Simulation summary

Formula  Case  Method  Y-O distance (bond to the leaving group) [Å]  Magnitude of the imaginary frequency [cm-1]  Y-O distance (forming bond) [Å]  Angle between the forming bond and the bond to the leaving group [degrees]
second transition state (TS2) in the mechanism by which H3PO4 cleaves the Y–O bond of Y(OH)2(H2O)-OY(OH)2(H2O) (a cluster representing Y2O3) in water  3 further explicit waters, etchant at 1 mol/L, a path on which the metal first binds the new group; at this point: Y-O forms and H transfer  B3LYP-D4/C-PCM  2.493  776  2.678  55